r2SCAN+rVV10 run on scheelite-type RbReO4 (001) surface finished: IP = 7.80 eV